Computed values

amorphous SiO₂ with 4.1 OH groups/nm², C atom (in a molecule with no bond to the surface; bonded to H, N and 2 C; one of 2 alike) of intact adsorbed SiH3(NiPr2), coverage 0.69 per nm² | HSE06 ΔSCF on r²SCAN+rVV10 geometries (remark: not checked against measurements; one small patch, and a learned potential made the glass; the surface is metastable, as it has a lower form; at best metastable, as a reacted form is lower) | core-level C 1s binding-energy shift (relative to C bonded to H, N and 2 C in gaseous SiH3(NiPr2)): 0.18 eV
β-Si₃N₄(0001) slab terminated by 6.0 NH₂ and 6.0 NH per square nanometer of surface, C atom (in C5H13O2Si; bonded to 3 H and C) of the adsorbed product of the step N-H* + Si(nPr)(OMe)3 → N-Si(nPr)(OMe)2* + MeOH, coverage 0.67 per nm² | r²SCAN ΔSCF on r²SCAN+rVV10 geometries (remark: not checked against measurements; the product may have lower forms) | core-level C 1s binding-energy shift (relative to C bonded to 3 H and C in gaseous Si(nPr)(OMe)3): -1.02 eV | initial-state part of the C 1s shift (relative to C bonded to 3 H and C in gaseous Si(nPr)(OMe)3): -0.22 eV | final-state (screening) part of the C 1s shift (relative to C bonded to 3 H and C in gaseous Si(nPr)(OMe)3): -0.80 eV
4H-CSi, N_C–V_C, 4H polytype, charge +1, on the C site with 4 Si at 1.89 Å and the C site with 4 Si at 1.88 to 1.90 Å, atom: C with 4 Si at 1.88 to 1.97 Å, 2.9 Å from the defect | r²SCAN ΔSCF (remark: such values missed their lab check) | C 1s core-level shift relative to the same site in the perfect crystal: 0.77 eV | C 1s BE shift referenced to the mean over C sites in the pristine host: 0.80 eV | initial-state contribution to the C 1s core-level shift relative to the same site in the perfect crystal: 0.97 eV | core-hole screening component of the carbon 1s XPS chemical shift vs. the same crystallographic site in the defect-free crystal: -0.20 eV
bare (110)-oriented tungsten surface, C atom (in C5H15N2Si; bonded to 3 H and N; one of 4 alike) of reacted SiMe2(NMe2)2 (split into C5H15N2Si (on W) and CH3 (on W)), coverage 0.88 per nm² | PBEsol ΔSCF on r²SCAN+rVV10 geometries (remark: not checked against measurements; other products may be lower; the hole is probably overscreened in this small cell; a charge-transfer final state, so the main line may lie higher) | C 1s core-level shift relative to C bonded to 3 H and N in gas-phase SiMe2(NMe2)2 after adding the work function of the adsorbate-free surface: -0.01 eV
amorphous InGaZnO₄ with 6.9 OH groups/nm², C atom (bonded to 3 H and N; C-N 1.46 Å) of intact adsorbed ZrCp(NMe2)3, coverage 0.86 per nm² | HSE06 ΔSCF on r²SCAN+rVV10 geometries (remark: not checked against measurements; one small patch, and a learned potential made the glass; the surface is metastable, as it has a lower form; at best metastable, as a reacted form is lower) | C 1s binding energy shift with respect to C bound to 3 H and one N in gas-phase CpZr(NMe2)3: -1.04 eV
ordered Hf₀.₅Zr₀.₅O₂ (#7), C_O–Hᵢ, polar orthorhombic phase, Hf and Zr in alternate (001) planes, charge -3, on the O site with 2 Hf at 2.13 to 2.25 Å and 2 Zr at 2.13 to 2.26 Å, atom: C with 2 Zr at 2.09 to 2.12 Å, 2 Hf at 2.10 to 2.15 Å and 3 O at 2.67 to 2.71 Å, part of the defect | PBEsol ΔSCF on r²SCAN geometries (remark: such values missed their lab check) | C 1s core-level binding energy shift relative to substitutional C on the O site in charge state -2: -0.02 eV
bare (110)-oriented molybdenum surface, C atom (bonded to H, 2 C and Co, and to Mo of the surface) of intact adsorbed CoCp2, coverage 0.89 per nm² | PBEsol ΔSCF on r²SCAN+rVV10 geometries (remark: not checked against measurements; partly dissociated, with a bond stretched by over 18%) | C 1s CLS relative to C coordinated to 4 H in an isolated CH₄ molecule, with the pre-adsorption surface work function added: -1.48 eV
SiO₂ on the (0001) and (000-1) surfaces of 4H-SiC, C atom (bonded to 1 C at 1.29 Å and 3 Si at 1.95 to 2.04 Å; bonded to the added C; 3.4 Å into the 4H-SiC from the interface at the C face (000-1) of 4H-SiC) at interstitial C (charge +2; 2.3 Å into the 4H-SiC from the interface at the C face (000-1) of 4H-SiC) in a stack | HSE06 ΔSCF (remark: atoms' shifts narrowly missed their lab check; one small model of the interface) | defect-induced shift in the C 1s binding energy of the same atom: 2.97 eV
Ru(0001) surface with a monolayer of hydrogen adsorbed at fcc hollow sites, C atom (in C4H9O; bonded to 2 H and 2 C; one of 2 alike) of reacted butanal (turned into C4H9O (with H from the slab, on Ru)), coverage 0.99 per nm² | r²SCAN ΔSCF on r²SCAN+rVV10 geometries (remark: not checked against measurements; other products may be lower; the hole is probably overscreened in this small cell) | core-level C 1s binding-energy shift (relative to C bonded to 2 H and 2 C in gaseous butanal, 1.52 and 1.52 Å from its heavy neighbours, after adding the adsorbate-free surface's work function): -1.24 eV | final-state (screening) part of the C 1s shift (relative to C bonded to 2 H and 2 C in gaseous butanal, 1.52 and 1.52 Å from its heavy neighbours, after adding the adsorbate-free surface's work function): -1.65 eV
hydroxylated monoclinic HfO2(-111), with 2.3 terminal OH and 2.3 bridging OH per nm², C atom (bonded to 2 F and 2 C; one of 4 alike) of intact adsorbed octafluorocyclobutane, coverage 0.76 per nm² | r²SCAN ΔSCF on r²SCAN+rVV10 geometries (remark: not checked against measurements) | core-level C 1s binding-energy shift (relative to C bonded to 2 F and 2 C in gaseous C4F8): -0.47 eV | initial-state part of the C 1s shift (relative to C bonded to 2 F and 2 C in gaseous C4F8): 0.44 eV | final-state (screening) part of the C 1s shift (relative to C bonded to 2 F and 2 C in gaseous C4F8): -0.91 eV
bare (111)-oriented copper surface, C atom (bonded to 3 H and C) of intact adsorbed acetic acid, coverage 1.14 per nm² | r²SCAN ΔSCF on r²SCAN+rVV10 geometries (remark: not checked against measurements; the hole is probably overscreened in this small cell; a charge-transfer final state, so the main line may lie higher) | ΔBE(C 1s) vs. C bonded to 3 H and C in AcOH(g) after adding Φ of the adsorbate-free surface: -0.46 eV | ΔBE_final-state(C 1s) relative to C bonded to 3 H and C in AcOH(g) after adding Φ of the adsorbate-free surface: -1.56 eV
Ir(111) with one fcc-bound O atom per four top-layer Ir atoms (2×2 periodicity), C atom (bonded to H, N and C; one of 2 alike) of intact adsorbed pyridine, coverage 0.98 per nm² | r²SCAN ΔSCF on r²SCAN+rVV10 geometries (remark: not checked against measurements; at best metastable, as a reacted form is lower) | core-level C 1s binding-energy shift (relative to C bonded to H, N and C in gaseous pyridine, after adding the adsorbate-free surface's work function): -0.71 eV | initial-state part of the C 1s shift (relative to C bonded to H, N and C in gaseous pyridine, after adding the adsorbate-free surface's work function): 1.89 eV | final-state (screening) part of the C 1s shift (relative to C bonded to H, N and C in gaseous pyridine, after adding the adsorbate-free surface's work function): -2.60 eV